formula; space group; case; theory; remark; result; observed
CaAl2Si2-type BaCd₂As₂; P-3m1, #164; (10-11) surface plane, 10.4 Å thick; DFT-r2SCAN; -; surface energy 0.7 J/m2; -
TiAu2; I4/mmm; (110) surface, 9.7 Å film; MACE-MPA-0 (machine-learned potential); -; surface energy 1.1 J/m2; -
tetragonal rutile vanadium(IV) oxide; -; (001) surface plane, 7.0 Å thick; DFT-PBEsol; -; surface energy 1.4 J/m2; -
ordered CuIn₀.₅Ga₀.₅O₂; P-3m1, #164; silicon substituting for gallium, 1 in every 4 substituted; DFT-PBE; -; substitution energy -0.2 eV; -
alpha-cristobalite silicon(IV) oxide; -; (100) surface plane, 5.1 Å thick; PBE+D3; doubtful: it includes the strain energy of another functional's geometry; surface energy 0.7 J/m2; SiO2 (phase not stated): mean surface energy = 0.287 J/m²
ordered W₀.₅Mo₀.₅S₁.₅Te₀.₅; P3m1, #156; neutral tellurium on the molybdenum site (next to 3 S and 3 Te), 36-site supercell; PBE+D3(BJ); doubtful; "net spin moment of the cell 0.250 μB; largest spin moment on one atom 0.075 μB"; -
EuB6; Pm-3m; neutral Eu vacancy, 28-atom cell; DFT-PBEsol; -; "mean outward shift of the defect site's first shell of neighbours -0.010 Å; largest shift of a host atom 0.010 Å"; -
B2 MgAu; -; (110) surface plane, 9.2 Å thick; DFT-PBE; doubtful: it includes the strain energy of another functional's geometry; surface energy 0.8 J/m2; -